Computed values

1. cubic ordered Ba0.5Sr0.5HfO3 (space group Fm-3m), (001) biaxial strain, ε = -2.4%: MACE-MPA-0+D3(BJ) (machine-learned potential) total energy per atom referenced to zero strain 20.89 meV per atom, mean in-plane stress (negative in compression) -10.29 GPa
2. wurtzite beryllium telluride, (0001) biaxial strain, ε = -0.75%: PBE total energy per atom referenced to zero strain 1.373 meV per atom, mean in-plane stress (negative in compression) -1.087 GPa
3. In3GaO6 (space group R3), +2.4% uniaxial strain along [0001], other dimensions held: PBE total energy per atom referenced to zero strain 4.100 meV per atom, tension-positive uniaxial stress 5.067 GPa
4. NbMoS3Se, sheet, -1.5% uniaxial strain along a shortest lattice vector: MACE-MPA-0 (machine-learned potential) total energy per atom referenced to zero strain 2.196 meV per atom, 2D uniaxial stress σ (positive in tension) -1.519 N/m
5. tetragonal NaMnVF6 (space group P42nm), (001) biaxial strain, ε = +1%: CHGNet 0.3.0 (machine-learned potential) total energy per atom referenced to zero strain 0.601 meV per atom, mean in-plane stress (negative in compression) 0.652 GPa
6. trigonal Au2BiScO4 (space group P-3m1), (0001) biaxial strain, ε = -0.75%: AM05 total energy per atom referenced to zero strain 0.693 meV per atom, mean in-plane stress (negative in compression) -0.969 GPa
7. hexagonal Zr2Al3C4 (space group P63/mmc), uniaxial strain ∥ [11-20]: -1%: MACE-MPA-0 (machine-learned potential) total energy per atom referenced to zero strain 1.352 meV per atom, tension-positive uniaxial stress -3.627 GPa
8. ordered Hf0.5Zr0.5NBr, 2D slab, +6% in-plane uniaxial strain perpendicular to the shortest lattice vector, other dimensions fixed: LDA total energy per atom referenced to zero strain 31.71 meV per atom, 2D uniaxial stress σ (positive in tension) 8.886 N/m
9. high quartz (silicon(IV) oxide), uniaxial strain ∥ [1-100]: +1.5%: AM05 total energy per atom referenced to zero strain 1.222 meV per atom, tension-positive uniaxial stress 1.967 GPa
10. trigonal lanthanum yttriate (space group P3m1), uniaxial strain ∥ [0001]: +2%: PBEsol total energy per atom referenced to zero strain 1.751 meV per atom, tension-positive uniaxial stress 2.087 GPa
11. orthorhombic CoNiSi2 (space group Pmn21), (100) biaxial strain, ε = +2%: PET-OMat-S (machine-learned potential) total energy per atom referenced to zero strain 4.896 meV per atom, mean in-plane stress (negative in compression) 3.311 GPa
12. orthorhombic ZrNiSi2 (space group Pmn21), (100) biaxial strain, ε = -1.5%: SevenNet-0 (machine-learned potential) total energy per atom referenced to zero strain 3.529 meV per atom, mean in-plane stress (negative in compression) -2.800 GPa
13. tetragonal MgZn2O3 (space group I-4m2), (001) biaxial strain, ε = -2.4%: SevenNet-l3i5 (machine-learned potential) total energy per atom referenced to zero strain 4.683 meV per atom, mean in-plane stress (negative in compression) -2.603 GPa
14. orthorhombic MgPb2S2Se (space group Imm2), (100) biaxial strain, ε = +0.5%: PBE total energy per atom referenced to zero strain 0.319 meV per atom, mean in-plane stress (negative in compression) 0.500 GPa
15. Ta7Co6 μ phase, +2.25% shear deformation between [0001] and [11-20]: SevenNet-0 (machine-learned potential) total energy per atom referenced to zero strain 0.457 meV per atom, shear stress σ_s 0.442 GPa
16. rhombohedral Y3InN4 (space group R-3m), uniaxially strained by -2.4% along [0001], zero transverse strain: SevenNet-l3i5 (machine-learned potential) total energy per atom referenced to zero strain 7.559 meV per atom, tension-positive uniaxial stress -7.095 GPa
17. PtNi3Si4 (space group Cmc21), -1.6% uniaxial strain along [010]: PET-OMAD-S (machine-learned potential) total energy per atom referenced to zero strain 1.447 meV per atom, tension-positive uniaxial stress -2.253 GPa
18. ordered W0.5Mo0.5S2, 2D slab, uniaxially strained in-plane by +1.5%, normal to a shortest lattice vector: Stillinger-Weber (force field) total energy per atom referenced to zero strain 2.133 meV per atom, 2D uniaxial stress σ (positive in tension) 1.607 N/m
19. tetragonal SrFeCO2 (space group P4/mmm), uniaxial strain ∥ [001]: -1.5%: SevenNet-0 (machine-learned potential) total energy per atom referenced to zero strain 3.532 meV per atom, tension-positive uniaxial stress -6.695 GPa
20. trigonal Sc2AlN3 (space group P-3m1), uniaxial strain ∥ [1-100]: +1%: MACE-MPA-0 (machine-learned potential) total energy per atom referenced to zero strain 1.116 meV per atom, tension-positive uniaxial stress 3.383 GPa
21. rhombohedral ordered Zr1.5Ti1.5Hg (space group R32), (10-10) biaxial strain, ε = +1%: PET-OMat-S (machine-learned potential) total energy per atom referenced to zero strain 2.432 meV per atom, mean in-plane stress (negative in compression) 1.910 GPa
22. tetragonal RuAl2 (space group I4/mmm), (001) biaxial strain, ε = +0.5%: PBE total energy per atom referenced to zero strain 0.656 meV per atom, mean in-plane stress (negative in compression) 1.548 GPa
23. In3AlO6 (space group R3), +3.6% shear strain between [1-100] and [0001]: MACE-MPA-0 (machine-learned potential) total energy per atom referenced to zero strain 3.433 meV per atom, shear stress σ_s 2.549 GPa
24. orthorhombic VNbO4 (space group Cmmm), uniaxial strain ∥ [010]: +1%: PET-OMat-S (machine-learned potential) total energy per atom referenced to zero strain 0.849 meV per atom, tension-positive uniaxial stress 2.353 GPa